* *CCF3 → *CCF2 + *F over Rh(100): optB88-vdW//rev-vdW-DF2 (remark: the same calculation in rev-vdW-DF2 missed its lab check) reaction barrier measured from the adsorbed reactant 0.93 eV
* ordered In0.75Al0.25As (P-43m), vanadium-on-In substitution, ordered phase of the alloy, optimal growth conditions for incorporation, chemical potentials of -1.36 eV (V) and -0.72 eV (In) relative to their elemental references: r2SCAN+rVV10 with HSE06 band edges (remark: not checked against measurements) formation energy (charge +1, Fermi level at VBM) 1.20 eV, formation energy (charge 0, Fermi level at VBM) 1.24 eV, formation energy (charge -1, Fermi level at VBM) 2.60 eV, E_form (EF at midgap) 1.24 eV
* substitutional Zn on an Al site near the amorphous Al2O3/amorphous In3GaZn2O8 interface, a-Al2O3 side, 1.3 Å from interface 1, site with 4 O nearest neighbors: TASK (remark: one site in one model; a metastable level in HSE06; the glass itself may hold the carrier; the same calculation in HSE06 missed its lab check) thermodynamic charge-state transition energy (0/-1) measured from the valence band top of amorphous In3GaZn2O8 0.12 eV
* the reaction Ta(CH3O)(NH2)* → Ta(CH3O)(NH)* + H* on N-terminated ε-TaN(10-11): harmonic transition-state theory on RPBE//rev-vdW-DF2 (remark: the barrier may be too low, as DFT didn't follow the whole path) log10 of the forward rate constant in s⁻¹ at 200 °C 3.2, log10 of the forward rate constant in s⁻¹ at 300 °C 4.9, log10 of the forward rate constant in s⁻¹ at 400 °C 6.1, log10(k_rev/s⁻¹) at 300 °C, per site at unit coverages -4.5
* gas-phase reaction of Al(CH3)2Cl with (CH3)2NNH2 to form Al(CH3N(CH3)NH)(CH3)Cl by proton transfer and CH4 elimination: ωB97X-D3(BJ) Δ‡S at 298 K and 1 bar (singlet PES, referenced to separated reactants) -187.3 J/(mol K), ZPE(TS) − ΣZPE(isolated reactants) for the singlet path -4.9 kJ mol⁻¹
* thermal ALD of Ru on Ru(10-15) from Ru(PhEt)(chd), then O2, doses: 10 Pa for 2 s then 100 Pa for 10 s, with 5 s purges, PhEt: ethylbenzene, chd: 1,3-cyclohexadiene: a mean-field microkinetic model on RPBE//rev-vdW-DF2 (worse than guessing on published processes) (remark: this model missed its lab check; every site acts as a step edge in the model; the precursor already loosens a ligand as it lands; the model has no sink for the precursor's carbon, so any that stays limits growth; saturation is unsure, as dense layers rebuild the surface; unlimited, CVD-like growth from an endless supply of gas) net growth per cycle of ruthenium at a deposition temperature of 300 °C 2800 atoms/nm²
* monoclinic HfO2, Mg_Hf–Ti_Hf pair, charge -1, spin 1/2, about C1 symmetry, nucleus: Hf with 7 O at 2.05 to 2.23 Å, 2.23 Å from the atom with the most spin: PBEsol on HSE06 geometries (remark: this charge is never the stable one; the isotropic part lacks core polarization) A_iso(¹⁷⁷Hf) -14.2 MHz, dipolar ¹⁷⁷Hf hyperfine coupling constant T (A∥ = a_iso + 2T) -0.28 MHz
* amorphous Si2N2O surface with 1.7 NH2/nm², 3.4 OH/nm² and 3.4 NH/nm², etch step (*N)(*O)2SiF + HCl(g) → (*N)(*O)SiClF + *OH (HCl breaking the Si-O back bond), reacting Si with initial Si–F 1.59 Å, Si–O 1.62 and 1.62 Å and Si–N 1.70 Å, 1.62 Å bond cleaved, 1.18 nm² supercell: rev-vdW-DF2//r2SCAN+rVV10 (remark: r2SCAN+rVV10 missed its lab check on barriers; a proton is already shared or passed in the adsorbed state; its edge-sharing tetrahedra may be unusually reactive; one patch of a glass that a learned potential made; one site of one small amorphous model; the surface is metastable, as it has a lower form) energy barrier from the adsorbed reactants to the transition state 1.34 eV